{"formula": "oxygen vacancy near the a-SiO2/a-InGaZnO4 interface", "case": "d_int = 5.6 Å (in a-SiO2, from interface #1)", "xc": "HISS", "remark": "one site in one model; shallow levels aren't counted", "thermodynamically stable charge state for all Fermi levels in the gap of amorphous InGaZnO4 [e]": 2}
{"formula": "oxygen vacancy near the a-Al2O3/a-InGaZnO4 interface", "case": "site in the amorphous Al2O3 film, 3.2 Å off interface 1, CN = 4 (Al)", "xc": "HSE06 hybrid DFT", "remark": "one site in one model; shallow levels aren't counted; the defect moves or rebonds away from this site; a lower structure may be missing", "thermodynamically stable charge state for all Fermi levels in the gap of amorphous InGaZnO4 [e]": 2}